Relaxed structures from a DFT study of SiF3 adsorbed on Rh(100)

They can include metastable forms and reference structures, such as a clean host or a free molecule. Learned potentials proposed many of the starting structures, and made any amorphous part.

A slab (F3Rh80Si), relaxed in rev-vdW-DF2 with the first 48 atoms held:
84
Lattice="10.7803 0 0 0 10.7803 0 0 0 25" pbc="T T F"
Rh 0 0 6
Rh 2.695 0 6
Rh 5.39 0 6
Rh 8.085 0 6
Rh 0 2.695 6
Rh 2.695 2.695 6
Rh 5.39 2.695 6
Rh 8.085 2.695 6
Rh 0 5.39 6
Rh 2.695 5.39 6
Rh 5.39 5.39 6
Rh 8.085 5.39 6
Rh 0 8.085 6
Rh 2.695 8.085 6
Rh 5.39 8.085 6
Rh 8.085 8.085 6
Rh 1.347 1.347 7.906
Rh 4.043 1.347 7.906
Rh 6.738 1.347 7.906
Rh 9.433 1.347 7.906
Rh 1.347 4.043 7.906
Rh 4.043 4.043 7.906
Rh 6.738 4.043 7.906
Rh 9.433 4.043 7.906
Rh 1.347 6.738 7.906
Rh 4.043 6.738 7.906
Rh 6.738 6.738 7.906
Rh 9.433 6.738 7.906
Rh 1.347 9.433 7.906
Rh 4.043 9.433 7.906
Rh 6.738 9.433 7.906
Rh 9.433 9.433 7.906
Rh 0 0 9.811
Rh 2.695 0 9.811
Rh 5.39 0 9.811
Rh 8.085 0 9.811
Rh 0 2.695 9.811
Rh 2.695 2.695 9.811
Rh 5.39 2.695 9.811
Rh 8.085 2.695 9.811
Rh 0 5.39 9.811
Rh 2.695 5.39 9.811
Rh 5.39 5.39 9.811
Rh 8.085 5.39 9.811
Rh 0 8.085 9.811
Rh 2.695 8.085 9.811
Rh 5.39 8.085 9.811
Rh 8.085 8.085 9.811
Rh 1.344 1.345 11.739
Rh 4.04 1.348 11.731
Rh 6.737 1.348 11.729
Rh 9.436 1.346 11.737
Rh 1.345 4.044 11.738
Rh 4.041 4.045 11.732
Rh 6.737 4.045 11.731
Rh 9.434 4.043 11.736
Rh 1.353 6.732 11.73
Rh 4.041 6.741 11.738
Rh 6.74 6.741 11.739
Rh 9.424 6.732 11.731
Rh 1.354 9.442 11.731
Rh 4.042 9.431 11.736
Rh 6.74 9.43 11.738
Rh 9.425 9.44 11.734
Rh -0.001 0 13.573
Rh 2.705 0.005 13.557
Rh 5.39 0.001 13.556
Rh 8.075 0.011 13.556
Rh -0.001 2.699 13.558
Rh 2.694 2.695 13.557
Rh 5.39 2.695 13.556
Rh 8.084 2.695 13.556
Rh 2.698 5.387 13.559
Rh 5.39 5.391 13.557
Rh 8.081 5.38 13.557
Rh 10.779 5.401 13.561
Rh 2.684 8.086 13.561
Rh 5.386 8.086 13.558
Rh 8.085 8.086 13.573
Rh 10.778 8.087 13.571
Si 10.452 8.398 15.824
F 8.944 8.119 16.341
F 10.76 9.893 16.359
F 0.587 7.45 16.738

A slab (F3Rh80Si), relaxed in rev-vdW-DF2 with the first 48 atoms held:
84
Lattice="10.7803 0 0 0 10.7803 0 0 0 25" pbc="T T F"
Rh 0 0 6
Rh 2.695 0 6
Rh 5.39 0 6
Rh 8.085 0 6
Rh 0 2.695 6
Rh 2.695 2.695 6
Rh 5.39 2.695 6
Rh 8.085 2.695 6
Rh 0 5.39 6
Rh 2.695 5.39 6
Rh 5.39 5.39 6
Rh 8.085 5.39 6
Rh 0 8.085 6
Rh 2.695 8.085 6
Rh 5.39 8.085 6
Rh 8.085 8.085 6
Rh 1.347 1.347 7.906
Rh 4.043 1.347 7.906
Rh 6.738 1.347 7.906
Rh 9.433 1.347 7.906
Rh 1.347 4.043 7.906
Rh 4.043 4.043 7.906
Rh 6.738 4.043 7.906
Rh 9.433 4.043 7.906
Rh 1.347 6.738 7.906
Rh 4.043 6.738 7.906
Rh 6.738 6.738 7.906
Rh 9.433 6.738 7.906
Rh 1.347 9.433 7.906
Rh 4.043 9.433 7.906
Rh 6.738 9.433 7.906
Rh 9.433 9.433 7.906
Rh 0 0 9.811
Rh 2.695 0 9.811
Rh 5.39 0 9.811
Rh 8.085 0 9.811
Rh 0 2.695 9.811
Rh 2.695 2.695 9.811
Rh 5.39 2.695 9.811
Rh 8.085 2.695 9.811
Rh 0 5.39 9.811
Rh 2.695 5.39 9.811
Rh 5.39 5.39 9.811
Rh 8.085 5.39 9.811
Rh 0 8.085 9.811
Rh 2.695 8.085 9.811
Rh 5.39 8.085 9.811
Rh 8.085 8.085 9.811
Rh 1.349 1.345 11.738
Rh 9.431 1.344 11.739
Rh 4.036 1.354 11.73
Rh 6.747 1.354 11.731
Rh 1.349 4.041 11.732
Rh 4.045 4.041 11.738
Rh 6.736 4.042 11.737
Rh 9.433 4.04 11.731
Rh 1.349 6.737 11.731
Rh 4.046 6.74 11.739
Rh 6.734 6.74 11.738
Rh 9.433 6.737 11.73
Rh 1.348 9.434 11.736
Rh 4.036 9.424 11.731
Rh 6.745 9.425 11.733
Rh 9.431 9.436 11.738
Rh 0.004 -0.001 13.558
Rh 0 2.695 13.557
Rh 2.692 2.698 13.559
Rh 5.392 2.684 13.56
Rh 8.09 2.704 13.558
Rh 0 5.39 13.556
Rh 2.696 5.39 13.557
Rh 5.391 5.386 13.558
Rh 8.086 5.39 13.556
Rh 0 8.084 13.556
Rh 2.685 8.08 13.558
Rh 5.391 8.085 13.573
Rh 8.096 8.075 13.556
Rh 2.706 10.779 13.561
Rh 5.392 10.778 13.57
Rh 8.084 10.779 13.571
Si 5.669 10.46 15.829
F 5.405 8.948 16.341
F 7.148 0.014 16.386
F 4.689 0.579 16.725

A slab (F3Rh80Si), relaxed in rev-vdW-DF2 with the first 48 atoms held:
84
Lattice="10.7803 0 0 0 10.7803 0 0 0 25" pbc="T T F"
Rh 0 0 6
Rh 2.695 0 6
Rh 5.39 0 6
Rh 8.085 0 6
Rh 0 2.695 6
Rh 2.695 2.695 6
Rh 5.39 2.695 6
Rh 8.085 2.695 6
Rh 0 5.39 6
Rh 2.695 5.39 6
Rh 5.39 5.39 6
Rh 8.085 5.39 6
Rh 0 8.085 6
Rh 2.695 8.085 6
Rh 5.39 8.085 6
Rh 8.085 8.085 6
Rh 1.347 1.347 7.906
Rh 4.043 1.347 7.906
Rh 6.738 1.347 7.906
Rh 9.433 1.347 7.906
Rh 1.347 4.043 7.906
Rh 4.043 4.043 7.906
Rh 6.738 4.043 7.906
Rh 9.433 4.043 7.906
Rh 1.347 6.738 7.906
Rh 4.043 6.738 7.906
Rh 6.738 6.738 7.906
Rh 9.433 6.738 7.906
Rh 1.347 9.433 7.906
Rh 4.043 9.433 7.906
Rh 6.738 9.433 7.906
Rh 9.433 9.433 7.906
Rh 0 0 9.811
Rh 2.695 0 9.811
Rh 5.39 0 9.811
Rh 8.085 0 9.811
Rh 0 2.695 9.811
Rh 2.695 2.695 9.811
Rh 5.39 2.695 9.811
Rh 8.085 2.695 9.811
Rh 0 5.39 9.811
Rh 2.695 5.39 9.811
Rh 5.39 5.39 9.811
Rh 8.085 5.39 9.811
Rh 0 8.085 9.811
Rh 2.695 8.085 9.811
Rh 5.39 8.085 9.811
Rh 8.085 8.085 9.811
Rh 4.035 1.34 11.733
Rh 6.744 1.339 11.731
Rh 9.432 1.349 11.736
Rh 1.349 1.351 11.738
Rh 1.349 4.039 11.739
Rh 4.033 4.049 11.731
Rh 6.744 4.049 11.73
Rh 9.431 4.04 11.738
Rh 1.347 6.736 11.731
Rh 4.044 6.737 11.736
Rh 6.735 6.736 11.738
Rh 9.431 6.736 11.732
Rh 1.347 9.433 11.73
Rh 4.046 9.434 11.738
Rh 6.734 9.435 11.739
Rh 9.431 9.432 11.731
Rh 0 -0.001 13.556
Rh 5.389 0.001 13.572
Rh 2.696 2.694 13.573
Rh 5.388 2.693 13.57
Rh 8.074 2.694 13.561
Rh 10.776 2.694 13.558
Rh 0 5.39 13.557
Rh 2.69 5.4 13.558
Rh 5.389 5.379 13.561
Rh 8.088 5.393 13.559
Rh 0 8.085 13.556
Rh 2.694 8.085 13.556
Rh 5.389 8.081 13.558
Rh 8.085 8.085 13.557
Rh 2.685 10.77 13.556
Rh 8.095 10.776 13.558
Si 5.074 2.401 15.827
F 3.57 2.69 16.35
F 5.38 0.909 16.369
F 5.998 3.352 16.73

A slab (F3Rh80Si), relaxed in rev-vdW-DF2 with the first 48 atoms held:
84
Lattice="10.7803 0 0 0 10.7803 0 0 0 25" pbc="T T F"
Rh 0 0 6
Rh 2.695 0 6
Rh 5.39 0 6
Rh 8.085 0 6
Rh 0 2.695 6
Rh 2.695 2.695 6
Rh 5.39 2.695 6
Rh 8.085 2.695 6
Rh 0 5.39 6
Rh 2.695 5.39 6
Rh 5.39 5.39 6
Rh 8.085 5.39 6
Rh 0 8.085 6
Rh 2.695 8.085 6
Rh 5.39 8.085 6
Rh 8.085 8.085 6
Rh 1.347 1.347 7.906
Rh 4.043 1.347 7.906
Rh 6.738 1.347 7.906
Rh 9.433 1.347 7.906
Rh 1.347 4.043 7.906
Rh 4.043 4.043 7.906
Rh 6.738 4.043 7.906
Rh 9.433 4.043 7.906
Rh 1.347 6.738 7.906
Rh 4.043 6.738 7.906
Rh 6.738 6.738 7.906
Rh 9.433 6.738 7.906
Rh 1.347 9.433 7.906
Rh 4.043 9.433 7.906
Rh 6.738 9.433 7.906
Rh 9.433 9.433 7.906
Rh 0 0 9.811
Rh 2.695 0 9.811
Rh 5.39 0 9.811
Rh 8.085 0 9.811
Rh 0 2.695 9.811
Rh 2.695 2.695 9.811
Rh 5.39 2.695 9.811
Rh 8.085 2.695 9.811
Rh 0 5.39 9.811
Rh 2.695 5.39 9.811
Rh 5.39 5.39 9.811
Rh 8.085 5.39 9.811
Rh 0 8.085 9.811
Rh 2.695 8.085 9.811
Rh 5.39 8.085 9.811
Rh 8.085 8.085 9.811
Rh 6.736 1.344 11.739
Rh 9.434 1.345 11.738
Rh 1.342 1.353 11.731
Rh 4.052 1.354 11.731
Rh 1.35 4.041 11.738
Rh 4.041 4.042 11.736
Rh 6.738 4.04 11.731
Rh 9.435 4.041 11.732
Rh 1.351 6.74 11.739
Rh 4.039 6.739 11.738
Rh 6.738 6.738 11.73
Rh 9.435 6.737 11.731
Rh 1.341 9.424 11.731
Rh 4.05 9.425 11.733
Rh 6.736 9.436 11.738
Rh 9.434 9.434 11.736
Rh 5.39 -0.001 13.573
Rh 8.09 -0.001 13.558
Rh 2.696 2.684 13.561
Rh 5.395 2.705 13.558
Rh 8.085 2.695 13.557
Rh 10.777 2.698 13.559
Rh 0.001 5.39 13.557
Rh 2.696 5.386 13.558
Rh 5.391 5.39 13.556
Rh 8.085 5.39 13.556
Rh 2.696 8.086 13.572
Rh 5.401 8.075 13.556
Rh 8.085 8.084 13.556
Rh 10.77 8.081 13.558
Rh 0.011 10.779 13.561
Rh 2.697 10.778 13.57
Si 3.018 10.465 15.825
F 4.524 10.746 16.346
F 2.71 8.97 16.357
F 2.099 0.631 16.736

A slab (F3Rh80Si), relaxed in rev-vdW-DF2 with the first 48 atoms held:
84
Lattice="10.7803 0 0 0 10.7803 0 0 0 25" pbc="T T F"
Rh 0 0 6
Rh 2.695 0 6
Rh 5.39 0 6
Rh 8.085 0 6
Rh 0 2.695 6
Rh 2.695 2.695 6
Rh 5.39 2.695 6
Rh 8.085 2.695 6
Rh 0 5.39 6
Rh 2.695 5.39 6
Rh 5.39 5.39 6
Rh 8.085 5.39 6
Rh 0 8.085 6
Rh 2.695 8.085 6
Rh 5.39 8.085 6
Rh 8.085 8.085 6
Rh 1.347 1.347 7.906
Rh 4.043 1.347 7.906
Rh 6.738 1.347 7.906
Rh 9.433 1.347 7.906
Rh 1.347 4.043 7.906
Rh 4.043 4.043 7.906
Rh 6.738 4.043 7.906
Rh 9.433 4.043 7.906
Rh 1.347 6.738 7.906
Rh 4.043 6.738 7.906
Rh 6.738 6.738 7.906
Rh 9.433 6.738 7.906
Rh 1.347 9.433 7.906
Rh 4.043 9.433 7.906
Rh 6.738 9.433 7.906
Rh 9.433 9.433 7.906
Rh 0 0 9.811
Rh 2.695 0 9.811
Rh 5.39 0 9.811
Rh 8.085 0 9.811
Rh 0 2.695 9.811
Rh 2.695 2.695 9.811
Rh 5.39 2.695 9.811
Rh 8.085 2.695 9.811
Rh 0 5.39 9.811
Rh 2.695 5.39 9.811
Rh 5.39 5.39 9.811
Rh 8.085 5.39 9.811
Rh 0 8.085 9.811
Rh 2.695 8.085 9.811
Rh 5.39 8.085 9.811
Rh 8.085 8.085 9.811
Rh 1.344 1.346 11.739
Rh 4.04 1.348 11.731
Rh 6.737 1.347 11.73
Rh 9.436 1.346 11.737
Rh 1.345 4.044 11.738
Rh 4.041 4.044 11.732
Rh 6.737 4.045 11.731
Rh 9.435 4.043 11.736
Rh 1.353 6.731 11.73
Rh 4.041 6.74 11.738
Rh 6.74 6.741 11.739
Rh 9.424 6.731 11.731
Rh 1.354 9.442 11.731
Rh 4.042 9.431 11.736
Rh 6.74 9.43 11.738
Rh 9.425 9.44 11.733
Rh 2.704 0.005 13.558
Rh 5.39 0.001 13.556
Rh 8.075 0.011 13.556
Rh -0.001 2.699 13.558
Rh 2.695 2.695 13.557
Rh 5.39 2.695 13.556
Rh 8.084 2.695 13.556
Rh 2.698 5.387 13.559
Rh 5.39 5.391 13.557
Rh 8.08 5.38 13.557
Rh 10.779 5.401 13.561
Rh 2.684 8.086 13.56
Rh 5.385 8.086 13.558
Rh 8.085 8.086 13.573
Rh 10.778 8.087 13.57
Rh 10.779 10.779 13.571
Si 10.453 8.374 15.827
F 8.938 8.121 16.335
F 0.015 9.851 16.383
F 0.562 7.389 16.729
